1. tetragonal Be4 Pt5 Ti1 (#123): r²SCAN largest site-resolved magnetic moment 0.61 μB, magnetization 0.00 T, abs(P(EF)) 0.00 %, energy by which FM order is favored over the best competing order -5 meV per magnetic atom
2. monoclinic O11 Sr4 V4 (#6): r2SCAN+U+rVV10 largest site-resolved magnetic moment 1.33 μB, magnetization 0.00 T, energy by which FM order is favored over the best competing order -5 meV per magnetic atom
3. CuRuO4 (Cmmm): r²SCAN largest site-resolved magnetic moment 0.65 μB, magnetization 0.00 T, abs(P(EF)) 0.00 %, energy by which FM order is favored over the best competing order -33 meV per magnetic atom
4. tetragonal Fe1 Mn1 Pd6 (#123): r²SCAN largest site-resolved magnetic moment 4.14 μB, magnetization 0.93 T, abs(P(EF)) 45 %, energy by which FM order is favored over the best competing order 67 meV per magnetic atom